* orthorhombic CuGe<sub>2</sub>N<sub>3</sub> (Cmc2<sub>1</sub>, #36): DFT (r2SCAN) formation energy -0.02 eV per atom
* orthorhombic dihafnium nitride (Pnnm, #58), no spin: DFT (r2SCAN) formation energy -1.35 eV per atom
* monoclinic Ba<sub>2</sub>VO<sub>4</sub> (barium vanadium oxide) (P2<sub>1</sub>/c, #14): hybrid DFT (HSE06) formation energy -2.87 eV per atom
* A15 V3Ir (Pm-3n): r2SCAN+rVV10 formation energy -0.56 eV per atom